Simulation summary

PET-OMat-S (machine-learned potential) run on MnFe2Pt4Ni5 (Pmm2) finished: formation energy per atom = -0.20 eV/atom
SCAN run on RuCoSi4 (R-3m) (remark: doubtful: it includes the strain energy of another functional's geometry) finished: formation energy per atom = -0.34 eV/atom
r2SCAN run on Pb2NiSe2Te (P3m1) (remark: doubtful: it includes the strain energy of another functional's geometry) finished: formation energy per atom = -0.32 eV/atom
WC run on ScIn3O6 (R3) (remark: doubtful: it includes the strain energy of another functional's geometry) finished: formation energy per atom = -2.11 eV/atom
PBEsol run on Sr2LaNbO6 (P4/mmm) (remark: doubtful: it includes the strain energy of another functional's geometry) finished: formation energy per atom = -2.78 eV/atom
r2SCAN run on L11 NiCu finished: formation energy per atom = 0.05 eV/atom
PBEsol run on TaSbO5 (P2/m) finished: formation energy per atom = -2.07 eV/atom
PBEsol run on Co3NiIn2 (Amm2) finished: formation energy per atom = 0.14 eV/atom
MACE-MPA-0 (machine-learned potential) run on Hf2Zr2GeO10 (R-3m) finished: formation energy per atom = -3.08 eV/atom
PBEsol run on K2TaNbO6 (Pmm2) (remark: doubtful: it includes the strain energy of another functional's geometry) finished: formation energy per atom = -2.71 eV/atom
r2SCAN run on beta-quartz GeO2 finished: formation energy per atom = -1.71 eV/atom; vs expt.: GeO2 (phase not stated): formation enthalpy -580 kJ/mol (298 K)
TPSS run on As4S3Se3, sheet (remark: doubtful: it includes the strain energy of another functional's geometry) finished: formation energy per atom = -0.10 eV/atom
r2SCAN+rVV10 run on Ta2WCN2 (Amm2) (remark: doubtful: it includes the strain energy of another functional's geometry) finished: formation energy per atom = -0.90 eV/atom
PW91 run on SrZrO3 (R3m) (remark: doubtful: it includes the strain energy of another functional's geometry) finished: formation energy per atom = -3.28 eV/atom; vs expt.: SrZrO3 (Pnma): formation enthalpy -1778.2 kJ/mol, or -3.686 eV/atom (298 K)
PBE run on GaAlSb2 (P-4m2) finished: formation energy per atom = -0.16 eV/atom
LDA run on SrN2 (I4/mmm) finished: formation energy per atom = -1.10 eV/atom
PBE run on Hf3ZrTiN5 (Imm2) finished: formation energy per atom = -1.74 eV/atom
PBEsol run on Ti12Cd2TlSn (P-6m2) finished: formation energy per atom = -0.10 eV/atom
optB86b-vdW run on Zr3Ti4N7 (C2/m) (remark: doubtful: it includes the strain energy of another functional's geometry) finished: formation energy per atom = -1.92 eV/atom
SCAN run on TiRhAl2 (Pmc2_1) (remark: doubtful: it includes the strain energy of another functional's geometry) finished: formation energy per atom = -0.71 eV/atom
SevenNet-0 (machine-learned potential) run on HfFe2 (Fd-3m) finished: formation energy per atom = -0.42 eV/atom
PBE run on Ni2AgSn (F-43m) finished: formation energy per atom = 0.09 eV/atom
PBEsol run on Cu2TaN2Br (P-6m2) (remark: doubtful: it includes the strain energy of another functional's geometry) finished: formation energy per atom = -0.17 eV/atom
PBE run on SnSSe (I2_12_12_1) finished: formation energy per atom = -0.31 eV/atom
r2SCAN run on HfZr2MoSi4 (Pmmm) (remark: doubtful: it includes the strain energy of another functional's geometry) finished: formation energy per atom = -0.37 eV/atom
vdW-DF2 run on half-Heusler YNiBi (F-43m) finished: formation energy per atom = -0.61 eV/atom
r2SCAN run on CsNbO3 (P4mm) (remark: doubtful: it includes the strain energy of another functional's geometry) finished: formation energy per atom = -2.73 eV/atom
vdW-DF-cx run on Ta2MoSe8 (Cmmm) finished: formation energy per atom = -0.16 eV/atom
LDA run on K2SrSnCl6 (P4/mmm) (remark: doubtful: it includes the strain energy of another functional's geometry) finished: formation energy per atom = -1.87 eV/atom
SevenNet-l3i5 (machine-learned potential) run on Zr2Nb2WRe (C2/m) finished: formation energy per atom = -0.17 eV/atom
TPSS run on NbWTi2O8 (P2/m) (remark: doubtful: it includes the strain energy of another functional's geometry) finished: formation energy per atom = -2.60 eV/atom
PBE run on half-Heusler HfNiSn finished: formation energy per atom = -0.62 eV/atom